Task: estimate the binary-encounter-Bethe (BEB) theory on Hartree-Fock orbitals with an ωB97M-V threshold result for gaseous B(CF3) (name: (trifluoromethyl)boron) (remark: this method missed its lab check).
Answer: peak total electron-impact ionization cross section 5.94 Å²